Simulation summary

Within rev-vdW-DF2, the reaction CH3C(C)CH3* → CH3C(C)CH2* + H* on Al-terminated D023-ZrAl3(110) (remark: not checked against measurements) is found to have a ΔrE for separately adsorbed species of 0.17 eV.